Formula; Space group; Method; Remark; Bulk over shear modulus; Longitudinal sound speed [km/s]; Transverse sound speed [km/s]; Mean sound speed [km/s]; Debye temperature [K]; Minimum lattice thermal conductivity [W/(m K)]
Y4Pd3Pt; Pm; DFT (r2SCAN); metallic, and in good metals electrons carry most of the heat; 3.18; 4.06; 1.91; 2.15; 228; 0.56